First-principles data

Calculations on substitutional indium on the vanadium site (In_V) in BaVF6 (R-3m, rhombohedral) (with 25% indium) with DFT (r2SCAN) yield a unit-cell parameter a of 7.349 Å, a lattice parameter c of 7.253 Å, an average distance from the impurity site to the 6 nearest atoms of 2.079 Å and a change in cell volume per atom of 0.870 %.
With r2SCAN+D3(BJ), we obtain for Hf4S3Se4Te (P3m1, trigonal) a unit-cell parameter a of 3.727 Å and a lattice parameter c of 24.69 Å.
Calculations on BiSbSe3 (Pmn21, orthorhombic) with r2SCAN+D3(BJ) yield a unit-cell parameter a of 4.052 Å, a unit cell dimension b of 12.06 Å, a lattice parameter c of 11.53 Å, a calculated density of 6.694 g/cm3, an avg. NN distance r_NN of 2.700 Å and a mean spacing of neighbouring layers of 6.030 Å.
Calculations on LaPdCd (P31m, trigonal) with DFT (r2SCAN) yield a unit-cell parameter a of 7.752 Å and a lattice parameter c of 4.133 Å.
With DFT (r2SCAN), we obtain for substitutional indium on the manganese site (InMn) in a sheet of HMnCl3 (substitution level 1/6) (remark: not the ground state) a unit-cell parameter a of 3.723 Å, a unit cell dimension b of 9.114 Å, a distance between the outermost atomic planes of 5.333 Å, an average distance from the impurity site to the 6 nearest atoms of 2.805 Å and a relative variation of the area per atom of 1.305 %.
With DFT (r2SCAN), we obtain for MnS (I-4m2) a unit-cell parameter a of 3.947 Å and a lattice parameter c of 5.468 Å.
Calculations on substitutional iodine on the selenium site (ISe) in In3Se (R-3m, rhombohedral) (substitution level 1/7) with DFT (r2SCAN) yield a unit-cell parameter a of 4.025 Å, a lattice parameter c of 23.42 Å, an average distance from the impurity site to the 6 nearest atoms of 3.317 Å and a change in cell volume per atom of 2.285 %.
With hybrid DFT (HSE06), we obtain for substitutional bismuth on the tantalum site (BiTa) (next to 4 N and 2 O) in gamma-TaNO (substitution level 1/16) a unit-cell parameter a of 13.12 Å, a unit cell dimension b of 3.846 Å, a lattice parameter c of 6.755 Å, an average distance from the impurity site to the 6 nearest atoms of 2.179 Å and a change in cell volume per atom of 1.203 %.
Calculations on In substituting for Ge in Cu2ZnGeTe4 (I-4) (1 in 5) with DFT (r2SCAN) yield a unit-cell parameter a of 6.034 Å, a lattice parameter c of 12.04 Å, an average distance from the impurity site to the 4 nearest atoms of 2.790 Å and a change in cell volume per atom of 0.693 %.
With DFT (PBEsol), we obtain for substitutional silver on the palladium site (Ag_Pd) in V6PdSb (Pm-3, cubic) (substitution level 1/4) a unit-cell parameter a of 4.827 Å, an average distance from the impurity site to the 12 nearest atoms of 2.708 Å and a change in cell volume per atom of 0.399 %.
Calculations on TiNi2Si2 (I4/mmm, tetragonal) with DFT (r2SCAN) yield a unit-cell parameter a of 3.589 Å and a lattice parameter c of 9.880 Å.
Calculations on Nb substituting for W (next to 6 V and 2 W) in V3W5 (Im-3m) (1 in 20) with DFT (r2SCAN) yield a unit-cell parameter a of 6.200 Å, an average distance from the impurity site to the 8 nearest atoms of 2.705 Å and a change in cell volume per atom of 0.420 %.
Calculations on substitutional ytterbium on the barium site (YbBa) in BaCrS3 (P63/mmc, hexagonal) (with 16.7% ytterbium) with DFT (PBEsol) yield a unit-cell parameter a of 6.512 Å, a lattice parameter c of 5.476 Å, an average distance from the impurity site to the 12 nearest atoms of 3.207 Å and a change in cell volume per atom of -2.195 %.
With DFT (r2SCAN), we obtain for substitutional gold on the titanium site (AuTi) in Ti6Ir7Al16 (Fm-3m, cubic) (substitution level 1/6) a unit-cell parameter a of 12.10 Å, an average distance from the impurity site to the 16 nearest atoms of 3.191 Å and a change in cell volume per atom of 0.420 %.
Calculations on HfSeTe (P3m1, trigonal) with r2SCAN+D3(BJ) yield a unit-cell parameter a of 3.856 Å and a lattice parameter c of 26.05 Å.
Calculations on substitutional molybdenum on the aluminum site (MoAl) in ZnAl2O4 spinel (substitution level 1/8) with hybrid DFT (HSE06) yield a unit-cell parameter a of 8.170 Å, an average distance from the impurity site to the 6 nearest atoms of 2.085 Å and a change in cell volume per atom of 3.325 %.
With rVV10, we obtain for Sn3O4 (P21/c) a unit-cell parameter a of 8.290 Å, a unit cell dimension b of 4.961 Å and a lattice parameter c of 5.875 Å.
Calculations on Ag4Cu (P4/nmm) with DFT (r2SCAN) yield a unit-cell parameter a of 2.894 Å, a lattice parameter c of 19.28 Å, a calculated density of 10.18 g/cm3, an avg. NN distance r_NN of 2.765 Å and a shortest interatomic distance d_min of 2.679 Å.
With DFT (r2SCAN), we obtain for Zr substituting for Ca (4-fold site) in Ca5Pd2 (P-1) (1 in 20) a unit-cell parameter a of 6.666 Å, a unit cell dimension b of 7.594 Å, a lattice parameter c of 8.924 Å, an average distance from the impurity site to the 4 nearest atoms of 2.744 Å and a change in cell volume per atom of -1.426 %.
With DFT (r2SCAN), we obtain for substitutional cadmium on the thallium site (CdTl) (10-fold site) in Sr5Tl3 (Fmmm, orthorhombic) (substitution level 1/12) a unit-cell parameter a of 12.67 Å, a unit cell dimension b of 12.67 Å, a lattice parameter c of 15.66 Å, an average distance from the impurity site to the 10 nearest atoms of 3.795 Å and a change in cell volume per atom of -0.120 %.
Calculations on substitutional chromium on the niobium site (CrNb) in ZrNbTe4 (P-3m1, trigonal) (substitution level 1/4) with rVV10 yield a unit-cell parameter a of 3.897 Å, a lattice parameter c of 13.46 Å, an average distance from the impurity site to the 6 nearest atoms of 2.791 Å and a change in cell volume per atom of 0.329 %.
Calculations on Sc5IrPt4 (P4/mmm, tetragonal) with DFT (r2SCAN) yield a unit-cell parameter a of 3.294 Å and a lattice parameter c of 16.10 Å.
With DFT (r2SCAN), we obtain for substitutional tin on the cadmium site (SnCd) in zinc-blende CdTe (F-43m, cubic) (substitution level 1/16) a unit-cell parameter a of 6.599 Å, an average distance from the impurity site to the 4 nearest atoms of 3.061 Å and a change in cell volume per atom of 1.921 %.
With DFT (r2SCAN), we obtain for substitutional gallium on the aluminum site (GaAl) in TaAl (I41/amd, tetragonal) (substitution level 1/18) a unit-cell parameter a of 3.926 Å, a lattice parameter c of 8.633 Å, an average distance from the impurity site to the 12 nearest atoms of 2.873 Å and a change in cell volume per atom of -0.093 %.